Simulation summary

compound	space group	case	functional	share of the lattice thermal conductivity that is tunnelling between modes at 300 K by the Boltzmann equation in r2SCAN, with one element's mass changed [%]	share of the heat-carrying phonons' scattering that is by four-phonon collisions at 300 K by the Boltzmann equation in r2SCAN, with one element's mass changed [%]	free path beyond which half of the heat is carried at 300 K by the Boltzmann equation in r2SCAN, with one element's mass changed [nm]	lattice thermal conductivity along a at 300 K by the Boltzmann equation in r2SCAN, with one element's mass changed [W/(m K)]	lattice thermal conductivity along b at 300 K by the Boltzmann equation in r2SCAN, with one element's mass changed [W/(m K)]	lattice thermal conductivity along c at 300 K by the Boltzmann equation in r2SCAN, with one element's mass changed [W/(m K)]
AsPSiZn	Cc, No. 9	temperature: 300, mass of: P, mass: 74.9	Boltzmann equation in r2SCAN, with P's mass set to 74.9	0.50	7.9	263.1	24.03	23.63	24.46
CuGa2AsTe2	I-4m2	temperature: 300, mass of: Te, mass: 70.0	Boltzmann equation in r2SCAN, with Te's mass set to 70	0.98	10.6	212.2	14.79	14.79	10.04
Be2TeSe	I-42d	temperature: 300, mass of: Be, mass: 40.0	Boltzmann equation in r2SCAN+rVV10, with Be's mass set to 40	0.90	6.4	147.9	29.75	29.75	28.99
GaLiSTe	I2$_{1}$2$_{1}$2$_{1}$, No. 24	temperature: 300, mass of: Li, mass: 107.9	Boltzmann equation in r2SCAN+rVV10, with Li's mass set to 107.9	3.28	10.2	103.0	2.61	2.61	2.97
AgInSiTe$_{4}$	I$\bar{4}$, No. 82	temperature: 300, mass of: Ag, mass: 63.5	Boltzmann equation in r2SCAN+rVV10, with Ag's mass set to 63.5	2.44	15.7	57.6	1.88	1.88	2.65
CdTe$_{5}$Zn$_{4}$	I$\bar{4}$, No. 82	temperature: 300, mass of: Cd, mass: 65.4	Boltzmann equation in r2SCAN, with Cd's mass set to 65.4	1.12	18.1	337.7	12.19	12.19	11.62
GeOs	P2$_{1}$3, No. 198	temperature: 300, mass of: Os, mass: 101.1	Boltzmann equation in r2SCAN, with Os's mass set to 101.1	1.47	4.5	42.0	10.84	10.84	10.84
InO$_{6}$Y$_{3}$	Cmc2$_{1}$, No. 36	temperature: 300, mass of: In, mass: 27.0	Boltzmann equation in r2SCAN, with In's mass set to 27	11.14	8.0	33.4	3.83	3.61	5.89